Simulation summary

1. trigonal ZrCu2P2 (space group P-3m1): r2SCAN a-axis plasma energy 2.5 eV, plasma energy along the c axis 3.2 eV